According to r2SCAN+rVV10, Na₂In₂Se₃S (C2) (remark: has imaginary modes) has a most imaginary phonon frequency of -13 cm-1, a highest phonon frequency of 345 cm-1 and a highest longitudinal phonon frequency at gamma of 345 cm-1. At the r2SCAN+rVV10 level, wurtzite ZnTe (P63mc) shows a mean linear thermal expansion (1000 K) of 8.7 ppm/K and a mean linear thermal expansion (1300 K) of 8.7 ppm/K. According to r2SCAN+rVV10, Ba₂OI₂ (Ibam) (temp. 300 K) has a lattice thermal conductivity (a) of 0.68 W/(m K), a lattice thermal conductivity (b) of 0.66 W/(m K) and a lattice thermal conductivity (c) of 1.7 W/(m K). At the HSE06+SOC level, p-type conduction in tricalcium tungstate (C2/m) (remark: The holes are so heavy that they may hop rather than move in bands, which the calculation assumes) shows a Seebeck coefficient at 600 K (doping 1e+18 per cm³) of 857 μV/K, a Seebeck coefficient at 600 K (doping 1e+19 per cm³) of 659 μV/K, a Seebeck coefficient at 600 K (doping 1e+20 per cm³) of 460 μV/K and a Seebeck coefficient at 600 K (doping 1e+21 per cm³) of 261 μV/K.